According to PET-OMAD-S (machine-learned potential), Nb3Ag in Fm-3m has an atomic volume of 17.3 Å³ per atom.
At the HSE06+D3(BJ) level, HfZrTi2S4Se4 in C2/m shows an atomic volume of 20.8 Å³ per atom.
According to GGA-PBEsol, CuAg3Zn2Si2S8 in C2 has an atomic volume of 19.4 Å³ per atom.
At the r²SCAN level, Cs6Ag3AuI2 in C2 shows an atomic volume of 55.5 Å³ per atom.
At the PET-MAD-S 1.6 (machine-learned potential) level, GaAl5As4Sb2 in Cm shows an atomic volume of 25.0 Å³ per atom.
At the HSE level, BaRa2Al3Si3H3 in R3 shows an atomic volume of 21.8 Å³ per atom.
According to GGA-PBEsol, Cs4KNaAs2 in P-6m2 has an atomic volume of 40.5 Å³ per atom.
At the SevenNet-l3i5 (machine-learned potential) level, Ti3AuAl2 in Cmmm shows an atomic volume of 16.3 Å³ per atom.
According to GGA-PBEsol, LaZn2GaAl in Imm2 has an atomic volume of 19.1 Å³ per atom.
At the MACE-MPA-0 (machine-learned potential) level, Nb8Sn in I4/mmm shows an atomic volume of 18.7 Å³ per atom.
According to MACE-MPA-0 (machine-learned potential), Zr2Mo2SiGe in P21/m has an atomic volume of 17.3 Å³ per atom.
According to r²SCAN, LaCsSeTe in R3m has an atomic volume of 40.0 Å³ per atom.
At the SevenNet-l3i5 (machine-learned potential) level, GaAl7Sb4As4 in Pmm2 shows an atomic volume of 27.1 Å³ per atom.
At the GGA-PBEsol level, SiGe in C2 shows an atomic volume of 21.4 Å³ per atom.
At the HSE level, Cs2PdSb2 in Cmcm shows an atomic volume of 40.4 Å³ per atom.
According to HSE, AlIn2As3 in Cmc21 has an atomic volume of 26.4 Å³ per atom.